Simulation summary

At the r2SCAN+rVV10 level, the reaction Ge-H* + WF6 → Ge-WF5* + HF (ligand exchange on a hydrogen-ended surface) on H-passivated Ge(111), one H per top Ge (1.25 nm² surface cell) shows a difference in zero-point energy between the transition state and the adsorbed state of -0.01 eV, a difference in zero-point energy between the transition state and the separated reactants of -0.05 eV, a zero-point vibrational contribution to ΔE_ads in the pre-reaction state of -0.03 eV and a ΔE_ZPE of the overall reaction, from separated reactants to separated products of 0.00 eV. According to r2SCAN+rVV10, the reaction La-O-H* + ZnEt2 → La-O-ZnEt* + C2H6 (next cycle's ligand exchange; following O-H* + LaCp3 → O-La(C5H5)2* + CpH and then O-La(C5H5)2* + H2O → O-La(C5H5)(OH)* + CpH and then O-La(C5H5)(OH)* + H2O → O-La(OH)2* + CpH; the grafted La is bonded to two O and two OH of the surface) on hydroxylated α-cristobalite SiO2(101) (single silanols, 4.9 OH/nm²) (1.63 nm² supercell) (remark: other bonds change too; the starting surface has a lower form) has a ZPE(TS) − ZPE(adsorbed reactants) of -0.13 eV.